MoH_ads → Mo_ads + H_ads on the (111) surface of molybdenum by harmonic transition-state theory on rev-vdW-DF2 (remark: this method missed its lab check on barriers) -> decadic logarithm of the forward rate coefficient in s⁻¹ at 200 °C 11.0, decadic logarithm of the forward rate coefficient in s⁻¹ at 300 °C 11.4, decadic logarithm of the forward rate coefficient in s⁻¹ at 400 °C 11.6, log10 of the reverse rate coefficient in s⁻¹ per surface site at 300 °C, for unit coverages of the reacting species 11.6
formation of adsorbed 1,3-cyclohexadiene and H* from cyclo[CH2CH2CH2CHCHCH]* on Ru(10-15), chd: 1,3-cyclohexadiene by harmonic transition-state theory on RPBE//rev-vdW-DF2 -> decadic logarithm of the forward rate coefficient in s⁻¹ at 200 °C 11.2, decadic logarithm of the forward rate coefficient in s⁻¹ at 300 °C 11.5, decadic logarithm of the forward rate coefficient in s⁻¹ at 400 °C 11.8, log10 of the reverse rate coefficient in s⁻¹ per surface site at 300 °C, for unit coverages of the reacting species 7.4
MoNF5* dissociation to MoF5* and N* on β-Mo2N(001) (Mo/N termination) by harmonic transition-state theory on RPBE//rev-vdW-DF2 -> decadic logarithm of the forward rate coefficient in s⁻¹ at 200 °C 4.0, decadic logarithm of the forward rate coefficient in s⁻¹ at 300 °C 5.4, decadic logarithm of the forward rate coefficient in s⁻¹ at 400 °C 6.5, log10 of the reverse rate coefficient in s⁻¹ per surface site at 300 °C, for unit coverages of the reacting species -8.1
CNH* → NH* + C* on the Si-terminated C49-TiSi2(021) surface (a < c < b) by harmonic transition-state theory on rev-vdW-DF2 (remark: this method missed its lab check on barriers) -> decadic logarithm of the forward rate coefficient in s⁻¹ at 200 °C 6.0, decadic logarithm of the forward rate coefficient in s⁻¹ at 300 °C 7.2, decadic logarithm of the forward rate coefficient in s⁻¹ at 400 °C 8.1, log10 of the reverse rate coefficient in s⁻¹ per surface site at 300 °C, for unit coverages of the reacting species -4.4
scission of surface-bound Rh(CH3)(CO)2 into surface-bound Rh(CO)2 and CH3 on the Al/Rh termination of RhAl(110) by harmonic transition-state theory on r2SCAN+rVV10//rev-vdW-DF2 (remark: the same calculation in rev-vdW-DF2 missed its lab check on barriers) -> decadic logarithm of the forward rate coefficient in s⁻¹ at 200 °C 8.4, decadic logarithm of the forward rate coefficient in s⁻¹ at 300 °C 9.1, decadic logarithm of the forward rate coefficient in s⁻¹ at 400 °C 9.5, log10 of the reverse rate coefficient in s⁻¹ per surface site at 300 °C, for unit coverages of the reacting species 4.7
the reaction H2* + Br* → HBr* + H* on Al-terminated γ-TiAl(110) by harmonic transition-state theory on r2SCAN+rVV10//rev-vdW-DF2 (remark: the same calculation in rev-vdW-DF2 missed its lab check on barriers; only an estimate, as no saddle converged; the slab's lower magnetic state isn't used) -> log₁₀(k1/s⁻¹), forward step, per site with θ = 1 for each adsorbed reactant, T = 200 °C -5.6, log₁₀(k1/s⁻¹), forward step, per site with θ = 1 for each adsorbed reactant, T = 300 °C -2.8, log₁₀(k1/s⁻¹), forward step, per site with θ = 1 for each adsorbed reactant, T = 400 °C -0.8, log10 of the reverse rate coefficient in s⁻¹ per surface site at 300 °C, for unit coverages of the reacting species 4.7
CH2OH(ads) → CHOH(ads) + H(ads) on the Rh(111) surface by harmonic transition-state theory on rev-vdW-DF2 (remark: this method missed its lab check on barriers) -> decadic logarithm of the forward rate coefficient in s⁻¹ at 200 °C 10.1, decadic logarithm of the forward rate coefficient in s⁻¹ at 300 °C 10.6, decadic logarithm of the forward rate coefficient in s⁻¹ at 400 °C 10.9, log10 of the reverse rate coefficient in s⁻¹ per surface site at 300 °C, for unit coverages of the reacting species 7.1
reaction NH3* + Cl* → NH2* + HCl* on Si-terminated TaSi2(10-12) by harmonic transition-state theory on optB88-vdW//rev-vdW-DF2 (remark: the same calculation in rev-vdW-DF2 missed its lab check on barriers) -> log₁₀(k1/s⁻¹), forward step, per site with θ = 1 for each adsorbed reactant, T = 200 °C 1.7, log₁₀(k1/s⁻¹), forward step, per site with θ = 1 for each adsorbed reactant, T = 300 °C 3.8, log₁₀(k1/s⁻¹), forward step, per site with θ = 1 for each adsorbed reactant, T = 400 °C 5.2, log10 of the reverse rate coefficient in s⁻¹ per surface site at 300 °C, for unit coverages of the reacting species 7.9
the reaction Al(N(CH3)2)(CH3)2* → Al(CH3)2* + N(CH3)2* on Al-terminated Al3Ta(110) by harmonic transition-state theory on r2SCAN+rVV10//rev-vdW-DF2 (remark: the same calculation in rev-vdW-DF2 missed its lab check on barriers) -> decadic logarithm of the forward rate coefficient in s⁻¹ at 200 °C 3.9, decadic logarithm of the forward rate coefficient in s⁻¹ at 300 °C 5.6, decadic logarithm of the forward rate coefficient in s⁻¹ at 400 °C 6.8, log10 of the reverse rate coefficient in s⁻¹ per surface site at 300 °C, for unit coverages of the reacting species 8.6, reactive sticking coefficient at 300 °C (log10) 0.0
C2H5* -> C2H4* + H* on PtSi(011) with Si termination, in the b < a < c setting by harmonic transition-state theory on optB88-vdW//rev-vdW-DF2 (remark: the same calculation in rev-vdW-DF2 missed its lab check on barriers) -> decadic logarithm of the forward rate coefficient in s⁻¹ at 200 °C -2.4, decadic logarithm of the forward rate coefficient in s⁻¹ at 300 °C 0.3, decadic logarithm of the forward rate coefficient in s⁻¹ at 400 °C 2.2, log10 of the reverse rate coefficient in s⁻¹ per surface site at 300 °C, for unit coverages of the reacting species -0.3
surface reaction SiClI2* → SiClI* + I* on the Ni-terminated δ-Ni2Si(100) surface (axes b < a < c) by harmonic transition-state theory on optB88-vdW//rev-vdW-DF2 (remark: the same calculation in rev-vdW-DF2 missed its lab check on barriers; a bond is so stretched that an adsorbate may be little more than its pieces; the path may not begin at the reactant's pose; no saddle was found on the path) -> decadic logarithm of the forward rate coefficient in s⁻¹ at 200 °C 12.0, decadic logarithm of the forward rate coefficient in s⁻¹ at 300 °C 12.3, decadic logarithm of the forward rate coefficient in s⁻¹ at 400 °C 12.5
the reaction Ta(N(CH3)2)2(NH3)* → Ta(HN(CH3)2)(N(CH3)2)(NH2)* on N-terminated ε-TaN(10-11) by harmonic transition-state theory on rev-vdW-DF2 (remark: this method missed its lab check on barriers) -> decadic logarithm of the forward rate coefficient in s⁻¹ at 200 °C 1.6, decadic logarithm of the forward rate coefficient in s⁻¹ at 300 °C 3.8, decadic logarithm of the forward rate coefficient in s⁻¹ at 400 °C 5.3, log10 of the reverse rate constant in s⁻¹ at 300 °C 3.6
dissociation of adsorbed Al(C2H5)F2 into Al(C2H5)F* and F* on Al-terminated Al3Ti(110) by harmonic transition-state theory on r2SCAN+rVV10//rev-vdW-DF2 (remark: the same calculation in rev-vdW-DF2 missed its lab check on barriers) -> decadic logarithm of the forward rate coefficient in s⁻¹ at 200 °C 6.1, decadic logarithm of the forward rate coefficient in s⁻¹ at 300 °C 7.3, decadic logarithm of the forward rate coefficient in s⁻¹ at 400 °C 8.2, log10 of the reverse rate coefficient in s⁻¹ per surface site at 300 °C, for unit coverages of the reacting species 11.2, reactive sticking coefficient at 300 °C (log10) 0.0
reaction Mo(CO)* → Mo* + CO* on Si-terminated hexagonal MoSi2(10-11) by harmonic transition-state theory on optB88-vdW//rev-vdW-DF2 (remark: the same calculation in rev-vdW-DF2 missed its lab check on barriers; an earlier saddle may be higher) -> decadic logarithm of the forward rate coefficient in s⁻¹ at 200 °C -1.2, decadic logarithm of the forward rate coefficient in s⁻¹ at 300 °C 1.2, decadic logarithm of the forward rate coefficient in s⁻¹ at 400 °C 2.9, log10 of the reverse rate coefficient in s⁻¹ per surface site at 300 °C, for unit coverages of the reacting species 3.1
the reaction SiH2F* → SiHF* + H* on Si-terminated Mo3Si(110) by harmonic transition-state theory on r2SCAN+rVV10//rev-vdW-DF2 (remark: the same calculation in rev-vdW-DF2 missed its lab check on barriers) -> decadic logarithm of the forward rate coefficient in s⁻¹ at 200 °C 12.7, decadic logarithm of the forward rate coefficient in s⁻¹ at 300 °C 12.8, decadic logarithm of the forward rate coefficient in s⁻¹ at 400 °C 12.9
dissociation of adsorbed CH3CH(CH3)N into CH3C(CH3)N* and H* on Si-terminated NiSi2(111) by harmonic transition-state theory on rev-vdW-DF2 (remark: this method missed its lab check on barriers) -> decadic logarithm of the forward rate coefficient in s⁻¹ at 200 °C 9.3, decadic logarithm of the forward rate coefficient in s⁻¹ at 300 °C 10.1, decadic logarithm of the forward rate coefficient in s⁻¹ at 400 °C 10.6, log10 of the reverse rate coefficient in s⁻¹ per surface site at 300 °C, for unit coverages of the reacting species 4.9
reaction CpH* → (Cp)* + H* on Si-terminated TiSi(210) (axes b < c < a) by harmonic transition-state theory on RPBE//rev-vdW-DF2 (remark: the saddle is mainly another motion than the bond's breaking; the reactant is unbound in this method, so this means little) -> decadic logarithm of the forward rate coefficient in s⁻¹ at 200 °C 11.5, decadic logarithm of the forward rate coefficient in s⁻¹ at 300 °C 11.8, decadic logarithm of the forward rate coefficient in s⁻¹ at 400 °C 12.0
scission of CH3N* into CH3* and N* on Si-terminated MnP-type RhSi(011) (cell axes ordered b < a < c) by harmonic transition-state theory on RPBE//rev-vdW-DF2 -> decadic logarithm of the forward rate coefficient in s⁻¹ at 200 °C -10.9, decadic logarithm of the forward rate coefficient in s⁻¹ at 300 °C -6.7, decadic logarithm of the forward rate coefficient in s⁻¹ at 400 °C -3.8, log10 of the reverse rate coefficient in s⁻¹ per surface site at 300 °C, for unit coverages of the reacting species -8.8
the reaction CH2C(CH)O* + O* → CH2C(C)O* + OH* on Pt(111) by harmonic transition-state theory on RPBE//rev-vdW-DF2 -> log₁₀(k1/s⁻¹), forward step, per site with θ = 1 for each adsorbed reactant, T = 200 °C -0.5, log₁₀(k1/s⁻¹), forward step, per site with θ = 1 for each adsorbed reactant, T = 300 °C 1.9, log₁₀(k1/s⁻¹), forward step, per site with θ = 1 for each adsorbed reactant, T = 400 °C 3.6, log10 of the reverse rate coefficient in s⁻¹ per surface site at 300 °C, for unit coverages of the reacting species 0.7
Al(CH3CH(CH2)CH3)(acac)* → Al(acac)* + CH3CH(CH2)CH3* on the Al/Sc-terminated Al3Sc(111) surface, acac: acetylacetonate by harmonic transition-state theory on rev-vdW-DF2 (remark: this method missed its lab check on barriers) -> decadic logarithm of the forward rate coefficient in s⁻¹ at 200 °C 1.6, decadic logarithm of the forward rate coefficient in s⁻¹ at 300 °C 3.7, decadic logarithm of the forward rate coefficient in s⁻¹ at 400 °C 5.2, log10 of the reverse rate coefficient in s⁻¹ per surface site at 300 °C, for unit coverages of the reacting species 7.1
reaction Si(CH3)2(N(C(CH3)(NCH3))(CH3))* → Me-amd* + Si(CH3)2* on Ir(111), Me-amd: N,N'-dimethylacetamidinate by harmonic transition-state theory on r2SCAN+rVV10//rev-vdW-DF2 (remark: the same calculation in rev-vdW-DF2 missed its lab check on barriers) -> decadic logarithm of the forward rate coefficient in s⁻¹ at 200 °C 10.0, decadic logarithm of the forward rate coefficient in s⁻¹ at 300 °C 10.5, decadic logarithm of the forward rate coefficient in s⁻¹ at 400 °C 10.9, log10 of the reverse rate coefficient in s⁻¹ per surface site at 300 °C, for unit coverages of the reacting species 4.4
dissociation of adsorbed SiI3CH2CHCH2 into SiI2CH2CHCH2* and I* on Si-terminated CoSi2(111) by harmonic transition-state theory on rev-vdW-DF2 (remark: this method missed its lab check on barriers) -> decadic logarithm of the forward rate coefficient in s⁻¹ at 200 °C 7.6, decadic logarithm of the forward rate coefficient in s⁻¹ at 300 °C 8.5, decadic logarithm of the forward rate coefficient in s⁻¹ at 400 °C 9.1, log10 of the reverse rate coefficient in s⁻¹ per surface site at 300 °C, for unit coverages of the reacting species -5.1, reactive sticking coefficient at 300 °C (log10) -3.6
the reaction cyclo[C(CH2CH3)CH2CH2CH2CH2]* → cyclo[C(CH2CH3)CH2CH2CH2CH]* + H* on Ni(111) by harmonic transition-state theory on rev-vdW-DF2 (remark: this method missed its lab check on barriers) -> decadic logarithm of the forward rate coefficient in s⁻¹ at 200 °C 11.0, decadic logarithm of the forward rate coefficient in s⁻¹ at 300 °C 11.3, decadic logarithm of the forward rate coefficient in s⁻¹ at 400 °C 11.6, log10 of the reverse rate coefficient in s⁻¹ per surface site at 300 °C, for unit coverages of the reacting species 5.1
the reaction C2H5* + O* → CH3CH* + OH* on W(110) by harmonic transition-state theory on RPBE//rev-vdW-DF2 -> log₁₀(k1/s⁻¹), forward step, per site with θ = 1 for each adsorbed reactant, T = 200 °C -1.0, log₁₀(k1/s⁻¹), forward step, per site with θ = 1 for each adsorbed reactant, T = 300 °C 1.5, log₁₀(k1/s⁻¹), forward step, per site with θ = 1 for each adsorbed reactant, T = 400 °C 3.2, log10 of the reverse rate coefficient in s⁻¹ per surface site at 300 °C, for unit coverages of the reacting species 8.7